Computed values

When ZrS2IBr [P-1] is calculated with LDA, the me* is 1.96 m0.
When Tl2SeSO4F2 [Pm] is calculated with r²SCAN (remark: doubtful), the me* is 1.19 m0.
We ran r²SCAN on SnCd2HgS4 [I-4] and found that its me* is 0.39 m0.
We ran r²SCAN on diniobium pentoxide [C2/m] (remark: doubtful: a label or description may not fit the structure that was computed) and found that its me* is 0.76 m0. As measured, Nb2O5 (α) has an electron mass of 4 m_e (oxygen-deficient, n-type, Seebeck effect).
We ran HSE06 on MgB2S4 [I4/m] and found that its me* is 0.63 m0.
When a sheet of ZrBrCl [R3m] (3 layers thick) is calculated with r²SCAN, the me* is 0.87 m0.
We ran LDA on Ag6AsPO8 [R3] and found that its me* is 0.77 m0.
When Cd2Zn2Hg2S3Se3 [Cm] is calculated with v2-sregTM, the me* is 0.08 m0.
When a sheet of KSnFI2 [P21/m] (1 layer thick) is calculated with r2SCAN+D3(BJ), the me* is 0.39 m0.
We ran LDA on CuAlSSe [Cc] and found that its me* is 0.16 m0.
We ran r²SCAN on a sheet of TiSnPtSe6 [P312] (1 layer) and found that its me* is 0.71 m0.
When K2MgGeS4 [C2] is calculated with HISS+SOC, the me* is 0.37 m0.
When Na2ZnSnS4 [I-42m] is calculated with PBEsol, the me* is 0.25 m0.
We ran PBEsol on Li2RaSnSe4 [I-42m] and found that its me* is 0.45 m0.
We ran PBEsol on Lu3Te2SeH3 [R32] (remark: doubtful) and found that its me* is 0.22 m0.
We ran PBEsol on InGa2Al3P6 [R3] and found that its me* is 0.29 m0.